{"compound": "cubic yttrium oxide", "system": "germanium at the yttrium position (Ge_Y), Y site surrounded by 6 O atoms averaging 2.28 Å away, m_tot(q = -2) = 1 μB, m_tot(q = -3) = 0 μB", "method": "HISS", "remark": "the host also self-traps holes; such values missed their lab check", "vertical emission energy if radiative (hole capture at charge -3) [eV]": 5.02}
{"compound": "breaking of the Si-Ge bond in a cluster model of SiGe, SiH(GeH3)(SiH3)-GeH3, on reaction with OH⁻ in the aqueous phase", "system": "associative pathway, 3 additional explicit waters, etchant concentration 1 mol/L", "method": "ωB97M-V/SMD//B3LYP-D4", "remark": "this method missed its lab check; no saddle was found, so a constrained structure stands in for it", "Gibbs energy of the second transition state relative to the separated reactants (Si-Ge breaks, 25 °C) [kJ/mol]": 24.8}
{"compound": "Langmuir–Hinshelwood step HI* + Cl* → HCl* + I* on the (0001) surface of Ru precovered with 5.9 Cl per nm²", "system": "cell cross-section 1.02 nm^2", "method": "r2SCAN+rVV10//rev-vdW-DF2", "remark": "the same calculation in rev-vdW-DF2 missed its lab check on clean surfaces' barriers; the barrier may be too low, as DFT didn't follow the whole path; DFT didn't follow the whole path", "activation barrier from the separately adsorbed reactants [eV]": 0.65, "reverse activation barrier from the separately adsorbed products [eV]": 1.21}
{"compound": "gallium arsenide", "system": "complex formed by a hydrogen interstitial and selenium at the arsenic position (H_i–Se_As), charge 0, atom: Ga with 1 H at 1.62 Å and 3 As at 2.42 Å, 1.6 Å from the defect", "method": "HSE06 ΔSCF on r2SCAN geometries", "remark": "such values missed their lab check, which had only other elements; one k-point can split like atoms by about 0.3 eV", "core-level Ga 2p binding-energy shift (relative to the perfect crystal) [eV]": -0.47}
{"compound": "a bilayer of WSSe (Se-W-S from the bottom) on WSSe (S-W-Se from the bottom) in AbA BcB stacking", "system": "under a vertical pressure of 2 GPa, sites lettered from the bottom, anions in capitals", "method": "LDA", "remark": "not checked against measurements", "valence band maximum relative to the vacuum above [eV]": -5.811, "conduction band minimum relative to the vacuum above [eV]": -4.508}
{"compound": "SiH2I2* on acac-precovered NiSi(111) (mixed Ni–Si termination, 1.9 acac ligands/nm²)", "system": "1.54 nm² cell, acac: acetylacetonate", "method": "rev-vdW-DF2", "remark": "this method missed its lab check on clean surfaces", "adsorption energy (negative if bound) [eV]": -0.64}
{"compound": "diamond (carbon)", "system": "complex formed by a hydrogen interstitial and a substitutional arsenic dopant (H_i–As_C), μ_tot(q = +1) = 1 μB, μ_tot(q = 0) = 0 μB, q = 0 in a metastable atomic configuration", "method": "HISS", "remark": "the pair isn't bound at some charges; such values missed their lab check", "emission width at 0 K (electron capture at charge +1) [eV]": 0.40, "emission width at 0 K (hole capture at charge 0) [eV]": 0.31}
{"compound": "hydrogen-terminated silicon (100) in the 2×1 reconstruction (one H at each end of every dimer)", "system": "one impact of a neutral 50 eV Ar atom, normal incidence, aimed at a point 0.1 Å from the middle of the widest gap between the top atoms, trajectory passing 1.91 Å from a Si atom 1.2 Å below the top and 0.15 Å from a Si atom 2.5 Å below the top, slab at 0 K, depth measured down from the host's highest atom, negative above it", "method": "r2SCAN molecular dynamics", "remark": "one trajectory, not a mean", "kinetic energy of the slab (at 26.9 fs) [eV]": 3.56, "kinetic energy of the slab (at 29.2 fs) [eV]": 13.59, "kinetic energy of the slab (at 120.6 fs) [eV]": 3.37, "kinetic energy of the slab (at 246 fs) [eV]": 4.10, "kinetic energy of the slab (at 413.2 fs) [eV]": 3.06, "kinetic energy of the slab (at 538.6 fs) [eV]": 2.73}
{"compound": "the product complex of the gas-phase protolysis RuHCl3 + H2 → RuH2Cl2 + HCl", "system": "singlet", "method": "ωB97M-V//ωB97X-D3(BJ)", "remark": "not checked against measurements; a ground state's spin is unsure", "enthalpy at 298 K relative to the separated reactants [kJ/mol]": -3.0}
{"compound": "HfO2", "system": "recoiling O atom, monoclinic baddeleyite structure, axes a < b < c, β = 99°, bonded to 3 Hf, 192-atom cell at 0 K, kicked about 3° off [010], 40° from pointing at a bonded neighbour, on a line that passes 1.2 Å from the O atom 2.5 Å ahead, one trajectory after a recoil of 22.6 eV", "method": "r2SCAN molecular dynamics", "distance of the struck atom from its site (at 27.69 fs) [Å]": 3.10, "distance of the struck atom from its site (at 41.2 fs) [Å]": 3.40, "distance of the struck atom from its site (at 63.52 fs) [Å]": 3.15, "distance of the struck atom from its site (at 95.12 fs) [Å]": 3.72, "distance of the struck atom from its site (at 138.59 fs) [Å]": 4.06, "distance of the struck atom from its site (at 209.28 fs) [Å]": 3.72}
{"compound": "ordered Hf0.5Zr0.5O2", "space_group": "#7", "system": "complex formed by lanthanum at the hafnium position and fluorine at the oxygen position (La_Hf–F_O), alloy with ordered site occupancies, energetically preferred defect structure taken separately for each charge", "method": "HSE06", "remark": "not checked against measurements", "lowest principal value of the elastic dipole (positive if it expands the crystal) (charge 0) [eV]": 15.2, "middle principal value of the elastic dipole (positive if it expands the crystal) (charge 0) [eV]": 19.6, "highest principal value of the elastic dipole (positive if it expands the crystal) (charge 0) [eV]": 21.2}
{"compound": "surface reaction SiHCl3_ad → SiCl3_ad + H_ad on Si-terminated NbSi2(10-12) in the presence of 6.5 coadsorbed Br per nm²", "system": "cell cross-section 1.53 nm^2", "method": "rev-vdW-DF2", "remark": "this method missed its lab check on clean surfaces' barriers; the barrier may be too high, as the path starts above the reactants' lowest state; the surface itself rearranges; the layer rearranges into a higher form than its reference, and a lower one may exist", "energy of the transition state relative to the gas-phase reactant [eV]": 0.98}